DFT results

| Formula | Symmetry | Case | Theory | γ_surf [J/m^2] |
|---|---|---|---|---|
| Fe4GdB | P6/mmm | (11-22) face | r2SCAN | 2.1 |
| D03 triiron aluminide | - | (210) face | r2SCAN | 2.2 |
| AlInCu2O4 | P-3m1 | (11-20) face | r2SCAN | 0.8 |
| AlCa2PN4 | P2_1/m | (201) face | r2SCAN | 1.3 |
| Pt3NdB | P4mm | (001) face | r2SCAN | 1.4 |
| NiAs-type manganese monoantimonide | P6_3/mmc | (11-20) face | r2SCAN | 0.9 |
| Ga3Cu3Te4Se2 | C2 | (510) face | r2SCAN+rVV10 | 0.6 |
| SnBeAsP | Cc | (10-1) face | r2SCAN+rVV10 | 1.1 |
| SrPtIn4 | Cmcm | (112) surface | r2SCAN | 0.7 |
| SrZn2Sb2 | P-3m1 | (10-12) surface | r2SCAN+rVV10 | 0.6 |
| Ca4SmO(BO3)3 | Cm | (20-1) surface | r2SCAN | 0.8 |
| Zn2GeTe4 | I-42m | (101) face | r2SCAN+rVV10 | 0.4 |
| IrCu2Al7 | P4/mnc | (111) surface | r2SCAN | 1.4 |
| chalcopyrite zinc tin diphosphide | I-42d | (101) face | r2SCAN+rVV10 | 0.9 |
| double perovskite TaAlCa2O6 | - | (001) face | r2SCAN | 1.5 |
| In2SbP | I-42d | (101) face | r2SCAN+rVV10 | 0.8 |
| MnBaSe2 | Pnma | (201) face | r2SCAN+rVV10 | 0.6 |
| chalcopyrite SnMgP2 | - | (001) face | r2SCAN+rVV10 | 1.0 |
| ZrNa2TeO6 | P2_1/c | (110) face | r2SCAN | 1.3 |
| SnAl2Te | I-42d | (110) face | r2SCAN+rVV10 | 0.7 |
| GaNiHf | P-62m | (11-20) face, no spin | r2SCAN | 2.2 |
| hemimorphite (Zn4Si2O7(OH)2·H2O) | - | (110) face | r2SCAN+rVV10 | 0.7 |
| Zr2La2O5Se2 | I4/mmm | (001) face | r2SCAN | 0.3 |
| W7Ti | P4/mmm | (112) face | r2SCAN+rVV10 | 3.8 |
| β-zinc diphosphide | P2_1/c | (100) face | r2SCAN+rVV10 | 0.7 |
| In2Ba4Te2Se5 | P4/mbm | (201) face | r2SCAN+rVV10 | 0.6 |
| Mn2La2O3Se2 | I4/mmm | (103) face | r2SCAN | 0.8 |
| sillenite FeBi25O40 | P23 | (111) face | r2SCAN+U | 0.6 |
| arsenopyrite-type RuSbTe | - | (001) face | r2SCAN+rVV10 | 1.1 |
| Li3Nb6O11 | P-3m1 | (0001) surface | r2SCAN | 0.4 |
| Ga2Bi2Te5 | P-3m1 | (0001) face | r2SCAN+rVV10 | 0.2 |
| Zn3MgTe4 | P-43m | (100) face | r2SCAN | 0.4 |